First-principles data

Task: estimate the DFT (r2SCAN) result for interstitial H in Y3Pd6Al2 (space group Im-3m).
Answer: binding energy of one added H atom 0.73 eV, volume that one added H atom takes up -4.6 Å³ and change of the cell's net moment with one H atom added 0.00 μB

Task: estimate the DFT (r2SCAN) result for a hydrogen interstitial in Ir3Be2Al (space group #164).
Answer: binding energy of one added H atom -0.40 eV, volume that one added H atom takes up 2.7 Å³ and change of the cell's net moment with one H atom added 0.00 μB